Ni5 Ta1 [Cmmm, orthorhombic], substitutional Hf on the Ta site, site fraction 1/6 by HSE (remark: doubtful: it includes the strain energy of another functional's geometry) → ΔE_sub -0.44 eV